First-principles data

Formula & System & Functional & Remark & Result \\
\hline
isolated neutral N–Hf diatomic system & lowest-lying state found, measured from the free-atom dissociation limit & scalar-relativistic ωB97M-V & not checked against measurements & V(r = 0.2 Å) 8008.4 eV; V(r = 0.25 Å) 4873.1 eV; V(r = 0.3 Å) 3169.2 eV; V(r = 0.35 Å) 2129.2 eV; V(r = 0.4 Å) 1466.0 eV; V(r = 0.45 Å) 1037.2 eV \\
the aqueous cleavage of the Si-O bond of Si(OH)F2-OH by HF with H3O⁺ & 3 further explicit waters, etchant at 1 mol/L, its parts already together, associative path & DLPNO-CCSD(T)/CBS//B3LYP-D4 plus ωB97M-V/SMD solvation & this method missed its lab check; the change with temperature is unreliable & log10 of the Eyring rate constant per bond (s⁻¹) at 80 °C and 1 M preassociated etchant 3.7 \\
the gas-phase reaction GeCl2(NMe2)2 → GeCl(NMe2)2 + Cl & - & PBE0-D3(BJ) & - & Ge-Cl internuclear distance to the outgoing ligand in the undissociated reactant 2.156 Å; cumulative Wiberg-Mayer bond order of the leaving ligand to the remaining fragment 0.82; relaxed stretching force constant of the bond being broken 227 N/m; total Bader charge of the departing ligand in the reactant complex -0.57 e; De to unrelaxed fragments 408 kJ/mol \\
amorphous HfO2 with 6.7 OH per nm² & reaction O-H* + HfCl4 → O-HfCl3* + HCl at a full inhibitor layer of 2,2,6,6-tetramethyl-3,5-heptanedione (enol) (bound by Hthd + OH* → C11H19O2* + H2O; 1.7 per nm²), 1.19 nm² cell & optB88-vdW//r²SCAN+rVV10 & not checked against measurements; a surface atom is drawn up, over an unknown barrier; one patch of a glass that a learned potential made & E(separated products) − E(separated reactants) 0.60 eV \\
a-InGaZnO4 at a low density of 5.53 g/cm³ & Ga atom (bonded to 4 O; to 5 O without the defect; 2.07 Å from the defect) at an O vacancy holding one H (charge +1; as H on metal; the missing O was bonded to 3 Ga and 1 Zn; nearest metals Ga at 2.1 Å, Zn at 2.2 Å, Ga at 2.4 Å, Ga at 2.5 Å and Ga at 3.1 Å) & r²SCAN & not checked against measurements; a learned potential made the glass; the structure isn't a minimum in HSE06; without the cell's charged background, about 0.2 eV higher per unit of positive charge; with the core hole its sign may differ & initial-state Ga 1s core-level shift (CLS) from the mean Ga binding energy in the defect-free film 0.42 eV; ΔEB(Ga 1s, initial state) with respect to the same site in the defect-free cell 0.52 eV \\
strontium and molybdenum co-doped tetragonal-phase ZrO2 (P42/nmc), at 6.25% and 6.25% of cation sites, respectively & cell and ions relaxed to zero stress, single Zr28Sr2Mo2O64 SQS cell & r²SCAN+rVV10 & not checked against measurements & K_VRH 181 GPa; polycrystalline shear modulus in the Hill approximation 53 GPa \\
amorphous organosilica (SiCOH) with a quarter of its siloxane linkages replaced by Si-CH2-Si (represented by Si32C16O48H32) & one Kr atom, min.-energy site, 1 cell, d(center–nearest atom) = 3.37 Å in pristine glass, min. contact d(Kr···H) = 3.39 Å & rev-vdW-DF2 on r²SCAN+rVV10 geometries & not checked against measurements; the glass is a bond-switching model & E_sol (vs. free gas, < 0 if bound) -0.31 eV \\
Si0.5Ge0.5(100)-(2×1), with one H on each dimer atom & S atom (in ClOS; bonded to O and Cl) of reacted SOCl2 (split into ClOS (on Si) and Cl (on Ge)), coverage 0.82 per nm² & r²SCAN ΔSCF on r²SCAN+rVV10 geometries & its lab check passed, but had no case like this; one random arrangement of the alloy; other products may be lower; less sure, as electrons probably drifted into a level that the hole pulls down & S 2p3/2 binding energy (referenced to the vacuum level of the adsorbate-free surface, calibrated to one measured line) 169.21 eV \\